tetragonal TiCo$_{2}$Al$_{5}$ (I4/mmm) | HSE | D(E) averaged from about 0.4 eV below to about 0.4 eV above E$_{F}$ 0.278 states/eV per atom